DFT results

[DFT-r2SCAN] amorphous InGaZnO4, O atom (bonded to 1 In, 1 Ga and 2 Zn; 2.82 Å from the defect) at an O vacancy (charge +2; the missing O was bonded to 2 In and 2 Ga; nearest metals Ga at 2.2 Å, In at 2.3 Å, Ga at 2.3 Å, In at 2.7 Å and Zn at 3.0 Å) (remark: such values missed their lab check; a learned potential made the glass; includes a lasting rearrangement of the glass): ¹⁷O NMR quadrupolar coupling parameter C_Q = 2.21 MHz, electric-field-gradient (EFG) asymmetry η = 0.72